DFT results

[PBEsol] tetragonal Y₂Si (space group I4/mcm): formation energy = -0.56 eV/atom
[HSE06] orthorhombic Ru₄NiPdAl₄ (space group Amm2): formation energy = -0.53 eV/atom
[LDA] tetragonal LiSr₂NSe (space group P4/mmm): formation energy = -1.26 eV/atom
[r2SCAN-L] trigonal HfTa₃C₂N₂ (space group P3m1) (remark: doubtful: it includes the strain energy of another functional's geometry): formation energy = -0.75 eV/atom
[r2SCAN+SOC] Y4Ir3Pd (space group P4/mmm): formation energy = -0.89 eV/atom
[HSE06] triclinic Cd₂Mg₃ZnSe₆ (space group P1): formation energy = -1.10 eV/atom
[PBEsol] trigonal Zn₂LaAs₂ (space group P3̄m1): formation energy = -0.67 eV/atom
[MACE-MPA-0 (machine-learned potential)] tetragonal ZnCu₄S₄Te (space group I4̄): formation energy = -0.27 eV/atom
[rVV10] orthorhombic Ca₂Pd₂CoNiP₄ (space group C222) (remark: doubtful: it includes the strain energy of another functional's geometry): formation energy = -0.72 eV/atom
[MACE-MPA-0 (machine-learned potential)] Sr2CuZn (space group R3m): formation energy = -0.16 eV/atom
[r2SCAN] ZrPtSTeSe2 (space group Cm) (remark: doubtful: it includes the strain energy of another functional's geometry): formation energy = -0.87 eV/atom
[HSE06] tetragonal Cu₂InBS₄ (space group I4̄) (remark: doubtful: it includes the strain energy of another functional's geometry): formation energy = -0.51 eV/atom